Calculated properties

Pd3Pt3Ge2 (Pmmm) by r2SCAN meta-GGA -> volume 15.0 Å³/atom